DFT results

the aqueous cleavage of the Si-B bond of SiH2(OH)-BH3⁻ (a cluster model of boron-doped silicon) by HF2⁻ (extra explicit H2O: 3, etchant: 1 mol/L, pathway: direct, no adduct) was studied in ωB97M-V/C-PCM//B3LYP-D4 (remark: this method missed its lab check; the change with temperature is unreliable; continuum solvation is poor at so high a charge), where its log10 of the Eyring rate constant per bond (s⁻¹) at 80 °C and 1 M etchant equals -6.8.
A C atom (in C10H10Ni; bonded to H and 2 C, and to Si of the surface; one of 2 alike) of reacted NiCp2 (inserted into a surface Si-Si bond) on H/Si(100)-(2×1) (1 ML, one H per dimer atom) (adsorbate coverage of 0.85 per nm²) was studied in r2SCAN+rVV10 (remark: other products may be lower), where its C-H bond distance equals 1.10 Å, its shortest C-C bond distance equals 1.52 Å, its largest bond length d(C–C) equals 1.56 Å, its interatomic distance of the C-Si bond (adsorbate to substrate) equals 1.92 Å and its vertical distance above the highest heavy atom of the adsorbate-free surface equals 1.7 Å.
Within HSE06 (relaxed in HSE06), N-doped amorphous In-Zn-O (one N_O, In:Zn = 5:1) (where the host O had one 2.07 Å bond to Zn and three bonds to In of 2.16, 2.19 and 2.33 Å) (remark: a learned potential made the glass; not checked against measurements, and a related check on crystals missed; one site in one model) is found to have a reaction energy for filling the oxygen vacancy with ½N2 (charge state 0 → -1, Fermi level at the CBM, negative if favorable) of 0.49 eV and a reaction energy for filling the oxygen vacancy with ½N2 (charge state +2 → -1, Fermi level at the CBM, negative if favorable) of 2.12 eV.
Within r2SCAN, the Σ99 (7 7 10)[1-10] symmetric tilt grain boundary in bcc W is found to have a r_max of interstitial sites (site centre to nearest nucleus) of 2.14 Å.
Within optB88-vdW//r2SCAN+rVV10, the reaction Hf(NMe2)4 → C8H23HfN4* + H* (by C-H scission, on the surface's metal atoms; Hf(NMe2)4 = tetrakis(dimethylamido)hafnium) at a full inhibitor layer of butanal (bound by butanal → C4H7O* + ½ H2; 5.6 per nm²), less one molecule per cell, on clean TiN(100) (cell footprint 1.78 nm²) (remark: not checked against measurements) is found to have a reaction energy to the adsorbed products, relative to the separated reactants of 1.33 eV.
Hf(NO3)4 adsorbed on amorphous HfO2 surface bearing 6.7 OH groups per nm² (cell footprint 1.19 nm²) was studied in r2SCAN+rVV10 (remark: not checked against measurements; a lower, reacted state exists; one patch of a glass that a learned potential made), where its molecular adsorption energy (negative if bound) equals -2.53 eV.
Within r2SCAN, an In atom (bonded to 4 O; 3.70 Å from the defect) at an O vacancy holding one H (charge +1; as H on metal; the missing O was bonded to 1 In, 1 Ga and 1 Zn; nearest metals Ga at 1.8 Å, In at 2.0 Å, Zn at 2.8 Å, In at 3.4 Å and Zn at 3.7 Å) in amorphous indium gallium zinc oxide with an atomic ratio of In:Ga:Zn = 5:1:6 (remark: not checked against measurements; a learned potential made the glass; without the cell's charged background, about 0.2 eV higher per unit of positive charge; with the core hole its sign may differ) is found to have an initial-state ΔBE(In 1s) vs. the In mean in the defect-free film of 0.49 eV and an initial-state In 1s core-level binding energy shift relative to the same atom in the defect-free structure of 0.04 eV.
An N atom (in C6H14NSi; bonded to 2 C and Si) of reacted SiH3(NiPr2) (split into C6H14NSi (on Ir and O), 2 × H (on Ir) and OH (with O from the slab, with no bond to the surface)) on Ir(111) with a quarter monolayer of O adsorbed at fcc hollows in a (2×2) pattern (adsorbate coverage of 0.98 per nm²) was studied in PBEsol ΔSCF on r2SCAN+rVV10 geometries (remark: not checked against measurements; other products may be lower), where its N 1s binding energy shift relative to N bonded to 2 C and Si in gas-phase SiH3(NiPr2), with the work function of the adsorbate-free surface added equals -0.52 eV.
A C atom (in C2H5O; bonded to 3 H and C) of reacted EtOH (split into C2H5O (on Al) and H (on N)) on clean AlN(10-10) (adsorbate coverage of 1.08 per nm²) was studied in PBEsol ΔSCF on r2SCAN+rVV10 geometries (remark: its lab check passed, but had no case like this; other products may be lower), where its C 1s core-electron binding energy (CEBE) from the adsorbate-free substrate's vacuum level on a scale anchored to one measured line equals 289.74 eV.
Al(iPr-amd)(CH3) adsorbed on Al-terminated θ-CuAl2(001) (iPr-amd: N,N'-diisopropylacetamidinate) was studied in rev-vdW-DF2 (remark: this method missed its lab check), where its formation energy taking Al(s), CH4(g), NH3(g) and H2(g) as the reference states equals 5.17 eV.
Within r2SCAN on r2SCAN+rVV10 geometries, a vacuum-separated ZrO2 (110) slab containing 3 cation planes and constructed from the nonpolar orthorhombic structure (space group Pbcn) (indices defined for lattice constants 5.0, 5.6, 5.2 Å, nothing adsorbed) (remark: not checked against measurements; the Pbcn crystal isn't quite a minimum; it may have no barrier to the lower form; only metastable) is found to have a surface energy (mean of both faces) of 1.5 J/m2, an energy measured from that of the bulk P21/c monoclinic structure of 720.0 meV per cation and an absolute difference in E_vac between the top and bottom surfaces of 0.01 eV.
A vacancy on the Zr sublattice (V_{Zr}) in Al3Zr (zirconium trialuminide) (I4/mmm) (D0_23 structure) was studied in RPBE (remark: the same calculation in r2SCAN missed its lab check on diffusion in compounds), where its defect formation energy (effective), E_f^eff, for the on-stoichiometry crystal at 300 °C equals 1.43 eV.
the H-loss channel forming C2F4⁻ in DEA to gaseous CHF2CF2 (parent molecule: 1,1,2,2-tetrafluoroethyl radical) was studied in r2SCAN-D4//ωB97X-D3(BJ) (remark: not checked against measurements), where its reaction threshold energy from thermochemistry at 0 K equals 2.12 eV.
Reacted SiHCl3 (split into Cl2HSi (on O) and Cl (on Mo)) on Mo(110) with half a monolayer of O adsorbed at three-fold hollows in a (2×1) pattern (adsorbate coverage of 0.89 per nm²) was studied in r2SCAN on r2SCAN+rVV10 geometries (remark: other products may be lower), where its work function after adsorption equals 4.83 eV.
Within HSE06, Ti substituting for Sn (Ti_{Sn}) in rutile stannic oxide (P42/mnm) (charge +1, spin 1/2, about C2v symmetry, nucleus: O with 2 Sn at 2.20 Å and 1 Ti at 2.21 Å, with the most spin) is found to have a p contribution to the site's PAW-sphere spin magnetisation of 0.709 electrons.
Within r2SCAN, the Ru-N pair (Ru on Al's site and interstitial N) in Al (Fm-3m) (108-site supercell, 2.13 Å apart, sharing no host neighbours, N beside 3 Al) is found to have a nearest N–Al separation of 1.82 Å.